According to HSE06, the (F_O + Hf_Zr) complex in m-zirconium oxide (charge 0, spin 1/2, on the O site with 3 Zr at a mean 2.09 Å, about C1 symmetry, nucleus: Zr with 6 O at 2.12 to 2.26 Å and 1 F at 2.23 Å, with the most spin) (remark: hardly checked against measurements for such a metal; the orbital term is left out, and may be large; the isotropic part lacks core polarization) has a Zr-91 spin-dipolar hyperfine constant A_dip (A∥ = A_iso + 2A_dip) of -12.9 MHz.